Simulation summary

We ran phonons at Γ and the response to a field (r²SCAN) on GaZn2LiS4 (I-42m, No. 121) and found that its static relative permittivity supplied to AMSET is 7.9 and its effective polar phonon energy is 43 meV.